Calculated properties

gaseous Cr(CO)5(OH2), name: aquapentacarbonylchromium by ωB97M-V//ωB97X-D3(BJ) (remark: not checked against measurements; the double hybrid and the other functionals disagree) => vertical IP 7.37 eV, vertical EA 0.55 eV
Rh self-interstitial diffusion along a grain boundary in CsCl-type RhAl (Σ3 symmetric tilt, plane (112), axis [1-10]) by RPBE (remark: not checked against measurements) => migration barrier in the easiest direction minus the bulk's, plus the segregation energy -1.94 eV
wurtzite zinc monoxide (P6$_{3}$mc), vanadium substitutional on zinc, net spin 1 μB at charge +2 and 2 μB at charge +1 by r2SCAN (remark: from an extrapolated curve; such values missed their lab check) => reorganization energy in charge state +1, from the optimized geometry of charge state +2 0.91 eV, Huang–Rhys factor for lattice relaxation after the charge-state change +2 → +1, evaluated in charge state +1 17
Ge(110):H (1 H per top Ge), etch step (*Ge)(*GeH)GeF2 + HF(g) + HF(g) → (*Ge)GeF3 + *GeH2 + HF(g) (HF breaking the Ge-Ge chain bond, with a second HF as the proton's relay; once the site has reacted with 1 HF), 1.36 nm² cell by r2SCAN+rVV10 => final-state length of the newly formed Ge–F bond 1.76 Å, final-state length of the newly formed Ge–H bond 1.54 Å